DFT results

Crystal	System	Method	Remark	Cu-H bond distance [Å]	Cu-O bond distance [Å]	d$_{min}$(Cu_surf–Si_ads) [Å]	Cu-Si bond length to adsorbate (max) [Å]
bare Cu2O(111)	surface Cu atom (bonded to H and O, and to 2 Si of the adsorbate; 0.1 Å below the adsorbate-free surface's top heavy atom) beside reacted Si2H6 (split into SiH3 (on Cu and O) and SiH3 (on Cu)), coverage 0.81 per nm²	r2SCAN+rVV10	another termination may be more stable; the surface is metastable, as it has a lower form; includes a rearrangement of the slab; other products may be lower	1.82	1.92	2.34	2.75